Simulation summary

Fe4CoSi (P4/mmm, tetragonal), transition: Néel / r2SCAN linear response / Néel temperature in the mean-field approximation (linear response) 2431 K / Curie-Weiss temperature from linear response 1937 K / magnon band width W_mag (linear-response method) 1260 meV / spin-wave velocity v_sw from linear-response theory 36.3 km s⁻¹